DFT results

HSE12s gives Pd substituting for Au in NbAu2 (P6/mmm) (1 in 18) a density of states within about 0.4 eV of the Fermi level of 0.260 states/eV per atom.
HSE12 gives Vac_Nb (q = 0) (site 3 of 3) in Nb10Si6C (P-31m) (34-site supercell) a density of states within about 0.4 eV of the Fermi level of 0.319 states/eV per atom.
r2SCAN predicts that Vac_Zn (q = 0) in Cd3ZnS2Te2 (P3m1) (32-site supercell) (remark: doubtful) has a net spin moment of the cell of 0.222 μB and a largest spin moment on one atom of 0.063 μB.
r2SCAN gives Sb_Ge (site 1 of 5) in Sn3Si5C3Ge5 (Pm) (on 1 of 10 sublattice sites) a density of states within about 0.4 eV of the Fermi level of 0.129 states/eV per atom.
BLYP gives Pb substituting for Tl (6-fold site) in Cs2Tl3Br5 (C2/m) (1 in 9) (remark: doubtful: it includes the strain energy of another functional's geometry) a substitution energy of 1.90 eV.
r2SCAN gives a (001) film of Ca2CdO3 (about 10 Å thick ({110} on the underlying cubic axes), with Sr for the outermost Ca) an ionization potential of 2.70 eV.
LDA predicts that Nb6Mn5Ru (Immm) has a density of states within about 0.4 eV of the Fermi level of 0.747 states/eV per atom.
r2SCAN gives Vac_Al (q = 0) in ordered Sc1.5Al0.5N (P6_3/mmc) (48-atom supercell, referenced to the pure elements) a defect formation energy of 2.20 eV.
optB88-vdW gives the (100) surface of HfMoN (P4/nmm) (9.5 Å film) (remark: doubtful: it includes the strain energy of another functional's geometry) a surface energy of 3.33 J/m².
optB88-vdW predicts that the (10-10) surface of Zr6VGa2 (P-62m) (19.6 Å film) (remark: doubtful: it includes the strain energy of another functional's geometry) has a surface energy of 1.78 J/m².
r2SCAN gives Vac_Sn (q = 0) (5-fold site) in Sr2Cu4GaSn3 (P-4m2) (30-atom supercell, referenced to the pure elements) (remark: doubtful) a defect formation energy of 2.03 eV.
HSE06 gives the (110) surface of SrCa3Zn2 (P4/mmm) (10.5 Å film) a computed band gap of 0.00 eV.
HISS gives the (001) surface of Pb4CdS5 (I4/m) (5.9 Å film) (remark: doubtful: it includes the strain energy of another functional's geometry) a surface energy of 0.11 J/m².
PET-MAD-S 1.6 (machine-learned potential) gives Vac_Ge (q = 0) in Ni4Ga3Ge (R3) (32-atom supercell, referenced to the pure elements) a defect formation energy of 1.60 eV.
r2SCAN gives Pb_Zr in Zr2GaN (P6_3/mmc) (on 1 of 16 sublattice sites) a density of states within about 0.4 eV of the Fermi level of 0.382 states/eV per atom.
r2SCAN gives Pd8Te7Cl (P-3m1) (dopants far apart) a density of states within about 0.4 eV of the Fermi level of 0.510 states/eV per atom.